Calculations on Tl2InPaSe4 (space group P2/m) with DFT-HSE06 yield a maximum absolute local magnetic moment on Pa (atomic-sphere integration) of 0.96 μB.
Calculations on monoclinic Zn₂MnV₃O₈ (space group C2/m) with DFT-HSE06 yield a maximum absolute local magnetic moment on Mn (atomic-sphere integration) of 3.39 μB and a maximum absolute local magnetic moment on V (atomic-sphere integration) of 1.51 μB.
Calculations on cubic ZnCoAl₄O₈ (space group F-43m) with DFT-HSE06 yield a maximum absolute local magnetic moment on Co (atomic-sphere integration) of 2.51 μB.
With DFT-HSE06, we obtain for AgCu2F8 (space group P21/c) a maximum absolute local magnetic moment on Ag (atomic-sphere integration) of 0.64 μB.
With DFT-HSE06, we obtain for Ba5La3Ga4O16 (space group P1) a maximum absolute local magnetic moment on O (atomic-sphere integration) of 0.32 μB.
Calculations on monoclinic MnNbCl₆ (space group C2/c) with DFT-HSE06 yield a maximum absolute local magnetic moment on Mn (atomic-sphere integration) of 4.45 μB and a maximum absolute local magnetic moment on Nb (atomic-sphere integration) of 0.62 μB.
With DFT-HSE06, we obtain for tetragonal K₂LiRuF₆ (space group I4/mmm) a maximum absolute local magnetic moment on Ru (atomic-sphere integration) of 0.65 μB.
Calculations on AcWO4 (space group C2/c) with DFT-HSE06 yield a maximum absolute local magnetic moment on W (atomic-sphere integration) of 0.37 μB.